Calculated properties

At the HSE06 hybrid DFT level, As on Ga's site near the interface of HfO2 on GaAs(110) (4.9 Å into the GaAs from interface 2, the lower (110) face of GaAs against HfO2, at a site bonded to 4 As) (remark: one site in one model; this method missed its lab check) shows an isotropic 75As hyperfine parameter at the most spin-polarized atom in charge state -1 of 725.1 MHz.

At the HSE06 hybrid DFT level, vanadium (V, which isn't a vacancy) on Si's site next to interstitial H in 4H-SiC (P63mc) (on the hexagonal site of Si, net spin 2 μB at charge 0 and 1 μB at charge -1, in a metastable form at charge 0) (remark: a lower electronic state was found; such energies were too low in their lab check) shows a vertical absorption energy for exciting an electron from the defect at charge -1 to the conduction band of 2.85 eV and a vertical emission energy for recombination of a valence band hole with the defect in charge state -1 of 0.29 eV.

According to HSE06 ΔSCF on r2SCAN geometries, a carbon–lithium defect pair (C$_{As}$–Li$_{i}$) in GaAs (gallium arsenide) (charge 0, atom: Li with 1 C at 2.21 Å, 3 As at 2.49 Å and 6 Ga at 2.62 to 2.95 Å, part of the defect) (remark: such values missed their lab check, which had only other elements; one k-point can split like atoms by about 0.3 eV) has a Li 1s core-level binding energy shift relative to substitutional Li on the Ga site in charge state -2 of 2.63 eV.

At the rev-vdW-DF2 level, Al(hfac)(CH3) adsorbed on Al/Cu-terminated η2-CuAl(001) (axes b < c < a) (hfac: hexafluoroacetylacetonate) (remark: this method missed its lab check) shows a formation energy referenced to solid Al and gas-phase CH$_4$, H$_2$O, HF and H$_2$ of 5.80 eV.

At the HSE06 hybrid DFT level, a potassium-for-gallium substitution in beta-gallium oxide (charge +1, spin 3/2, on the Ga site with 4 O at a mean 1.84 Å, about C1 symmetry, nucleus: O with 3 Ga at 1.86 to 2.05 Å, 5.41 Å from the atom with the most spin) (remark: a lower, rearranged state exists) shows a ¹⁷O A$_{iso}$ of -17.8 MHz, an anisotropic ¹⁷O hyperfine coupling constant b (A∥ = a + 2b) of -11.7 MHz, a ¹⁷O NQCC of 2.02 MHz, an asymmetry parameter of the electric-field-gradient (EFG) tensor of 0.25, a N↑ − N↓ in the atom's Voronoi cell of 0.204 electrons and a s-projected spin magnetization within the atom's PAW sphere of 0.008 electrons.

At the ωB97X-D3(BJ) level, the gas-phase protolysis NbCp(CO)4 + N2H4 → Nb(NH2NH)(CO)4 + CpH shows a ΔS of reaction at 1 bar and 298 K of 19.4 J/(mol K) and a ΔZPE of reaction of -5.2 kJ/mol.

At the r2SCAN meta-GGA level, a Ga atom (bonded to 5 O; 2.49 Å from the defect) at an O vacancy with two H 4.2 and 7.2 Å away (charge +2; as one H on metal and a hydroxyl; the missing O was bonded to 3 Ga; the metals nearest to the vacant site are Ga at 1.9 Å, Ga at 2.2 Å, Ga at 2.3 Å, Ga at 3.0 Å and Ga at 3.0 Å) in amorphous indium gallium oxide with an atomic In:Ga ratio of 1:5 (remark: such values missed their lab check; a learned potential made the glass) shows a quadrupole interaction constant C_Q of the ⁷¹Ga nucleus of -34.4 MHz and an EFG tensor asymmetry of 0.33.

According to r2SCAN ΔSCF on r2SCAN+rVV10 geometries, a C atom (bonded to 3 H and N; one of 6 alike) of intact adsorbed Al(NMe2)3 on uncovered (111) face of rhodium (surface coverage 1.01 nm⁻²) (remark: not checked against measurements) has a core-level C 1s binding-energy shift (relative to C bonded to 3 H and N in gaseous Al(NMe2)3, after adding the adsorbate-free surface's work function) of -0.52 eV, an initial-state part of the C 1s shift (relative to C bonded to 3 H and N in gaseous Al(NMe2)3, after adding the adsorbate-free surface's work function) of 1.82 eV and a final-state (screening) part of the C 1s shift (relative to C bonded to 3 H and N in gaseous Al(NMe2)3, after adding the adsorbate-free surface's work function) of -2.34 eV.

According to r2SCAN meta-GGA, Ia-3 In$_2$O$_3$ with 4.8×10²⁰ Se atoms/cm³ occupying 1.04% of the O positions (neutral dopants in a periodic supercell, undoped r2SCAN lattice parameters, without SOC) (remark: not checked against measurements) has a root-mean-square matrix element for electron scattering by dopants, multiplied by the cell volume, at wavevector transfer 0.54 Å⁻¹ and 0.99 eV from the band edge of 10 eV Å³.

According to r2SCAN meta-GGA, an O atom (bonded to 4 In; 3.10 Å from the defect) at an O vacancy holding one H (charge +1; as H on metal; the missing O was bonded to 4 In; nearest metals In at 2.0 Å, In at 2.2 Å, In at 2.3 Å, In at 2.6 Å and In at 3.6 Å) in amorphous In-Ga oxide (In:Ga = 2:1) (remark: not checked against measurements; a learned potential made the glass; without the cell's charged background, about 0.2 eV higher per unit of positive charge; with the core hole its sign may differ) has an initial-state contribution to the O 1s binding energy shift from the average over O atoms in the defect-free film of 0.59 eV and an O 1s BE shift (initial state only, same atom, defective minus pristine) of 0.09 eV.

According to rev-vdW-DF2, the band of the Si-C stretch of CH3 bonded to Si (9 modes per cell) on Si(111), with one CH3 on each top Si atom (1.2 nm² cell) has an avg. bond length (stretching bonds) of 1.917 Å.

According to r2SCAN meta-GGA, a Ga atom (bonded to 4 O at 1.82 to 1.90 Å) in amorphous oxide with a metal composition of In:Ga:Zn = 1:4:1 (pristine, quenched model 8) (remark: such values missed their lab check; a learned potential made the glass) has a quadrupole interaction constant C_Q of the ⁷¹Ga nucleus of -17.1 MHz and an EFG tensor asymmetry of 0.48.

According to DD-PBE0 on HSE06 geometries, a calcium–fluorine defect pair (Ca$_{Ga}$–F$_{i}$) in GaN (gallium nitride) (charge -1, spin 1/2, about C1 symmetry, nucleus: Ga with 4 N at 1.93 to 1.97 Å, 1.97 Å from the atom with the most spin) has a ⁶⁹Ga quadrupolar coupling constant C$_Q$ of 19.7 MHz and a N↑ − N↓ in the atom's Voronoi cell of -0.006 electrons.

At the r2SCAN meta-GGA level, an intact Si-N bond near the Si$_3$N$_4$/Si interface on the (001) face (1.8 Å into the amorphous Si3N4 from interface 1, total charge 0, reaction: among the atoms of Si-N + H2O, a step that breaks Si-N and O-H and forms Si-O and N-H) (remark: one path at one site in one model; not checked against measurements) shows an initial-state energy on the reaction path, measured from the bare neutral site and isolated H$_2$O of 0.21 eV and an energy of the final state with respect to the neutral site plus free H$_2$O of -0.01 eV.

At the RPBE//rev-vdW-DF2 level, the NbI$_5$* → NbI$_4$* + I* step on Si-terminated NbSi$_2$(10$\bar{1}$2) at a CH$_3$ precoverage of 6.5 nm⁻² (simulation cell of 1.53 nm² in the surface plane) (remark: the barrier may be far too high, as the path may not begin at the reactant's lowest pose; the surface itself rearranges; the layer rearranges into a higher form than its reference, and a lower one may exist; may include a further rebuilding of the surface) shows a transition-state energy referenced to the vapour-phase reactant of 4.24 eV.

At the HSE06-D3(BJ)//r2SCAN+rVV10 level, the reaction O-H* + O-Ti(C5Me5)(OMe)2* → (O)2Ti(C5Me5)(OMe)* + MeOH (later ligand exchange; following O-H* + Ti(C5Me5)(OMe)3 → O-Ti(C5Me5)(OMe)2* + MeOH; the grafted Ti is bonded to one O of the surface) on amorphous SiO$_2$ with a surface OH density of 4.1 nm⁻² (periodic cell with a 1.45 nm² cross section) (remark: not checked against measurements; may be largely strain; one patch of a glass that a learned potential made) shows a reaction energy to the separated products of 0.98 eV, a reaction energy with the products still adsorbed of 1.03 eV and an energy of desorption of the volatile reaction product of -0.05 eV.